* LaCoGe6 in P4/mmm: PBEsol (remark: doubtful) density of states within about 0.2 eV of the Fermi energy 0.605 states/eV per atom
* Pd5PbSb in P4/mmm: PBEsol density of states within about 0.2 eV of the Fermi energy 0.425 states/eV per atom
* WNi8 in I4/mmm: HSE06 density of states within about 0.2 eV of the Fermi energy 0.552 states/eV per atom
* CoIrPt2Cu2 in C2/m: rMS-RPBEl density of states within about 0.2 eV of the Fermi energy 0.706 states/eV per atom, electron spin polarization in an energy window around EF -31.22 %, maximum site-projected spin moment 2.091 Bohr magnetons
* Hf2AlC in P63/mmc, on the lattice of Ta2AlC: r2SCAN+SOC density of states within about 0.2 eV of the Fermi energy 0.345 states/eV per atom
* Ni3Se4 in R-3m, on the lattice of Pt3Se4: rev-vdW-DF2 density of states within about 0.2 eV of the Fermi energy 0.573 states/eV per atom
* TiN in P-6m2, on the lattice of MoN: LDA density of states within about 0.2 eV of the Fermi energy 1.037 states/eV per atom, average Fermi velocity 2.311 10⁵ m/s, maximum site-projected spin moment 0.000 Bohr magnetons
* Sc3Te4 in C2/m: r2SCAN density of states within about 0.2 eV of the Fermi energy 0.498 states/eV per atom
* C15 ZrFe2: LDA density of states within about 0.2 eV of the Fermi energy 1.022 states/eV per atom, electron spin polarization in an energy window around EF -16.31 %, maximum site-projected spin moment 1.643 Bohr magnetons; vs observed: ordered moment = 1.56 μB (MgCu2 type, for Fe)
* Ba2Au2Zn in C2/m, +0.8% biaxial strain in the (001) plane: HSE06 density of states within about 0.2 eV of the Fermi energy 0.578 states/eV per atom
* ordered Mg0.25Cd0.75Te in Pm-3m: HSE06 density of states within about 0.2 eV of the Fermi energy 0.193 states/eV per atom
* D019 MoCo3 in P6_3/mmc: r2SCAN density of states within about 0.2 eV of the Fermi energy 0.634 states/eV per atom, electron spin polarization in an energy window around EF 20.33 %, maximum site-projected spin moment 0.806 Bohr magnetons
* YAg2Pb2 in I4/mmm: SCAN+rVV10 density of states within about 0.2 eV of the Fermi energy 0.281 states/eV per atom
* K2TaAlO6 in Fm-3m: SOGGA density of states within about 0.2 eV of the Fermi energy 0.593 states/eV per atom
* CsSnTe2 in I4/mcm: HLE17 density of states within about 0.2 eV of the Fermi energy 0.478 states/eV per atom
* La2Ir3GaSi4 in P-4m2, at 6 GPa: HSE06 density of states within about 0.2 eV of the Fermi energy 0.396 states/eV per atom
* SrCu2O3 in Cmmm: r2SCAN density of states within about 0.2 eV of the Fermi energy 0.309 states/eV per atom
* Nb4Pt5Pd in P4/mmm: MS1 density of states within about 0.2 eV of the Fermi energy 0.646 states/eV per atom
* BaSbAs2 in C2/m, +4.5% shear strain between [010] and [100]: PBEsol density of states within about 0.2 eV of the Fermi energy 0.142 states/eV per atom, strain energy 5.098 meV per atom, shearing stress (τ) 1.259 GPa
* Y2ZnSb4 in P-4m2: HSE06 density of states within about 0.2 eV of the Fermi energy 0.234 states/eV per atom
* famatinite-type Cu3AsSe4, +3.6% shear strain between [100] and [001]: AM05 density of states within about 0.2 eV of the Fermi energy 0.407 states/eV per atom, strain energy 2.628 meV per atom, shearing stress (τ) 1.025 GPa
* Hf2Mn in I4/mmm, on the lattice of Ta2Mn: HSE06 density of states within about 0.2 eV of the Fermi energy 0.654 states/eV per atom, average Fermi velocity 4.783 10⁵ m/s, G_VRH 97.41 GPa, modulus of elasticity (Hill average) 253.6 GPa, elastic tensor component C11 395.2 GPa, elastic tensor component C12 114.0 GPa
* Cr7Ge in Pm-3: r2SCAN density of states within about 0.2 eV of the Fermi energy 0.755 states/eV per atom
* CaLaIrZn in Amm2: r2SCAN+SOC density of states within about 0.2 eV of the Fermi energy 0.637 states/eV per atom, average Fermi velocity 3.535 10⁵ m/s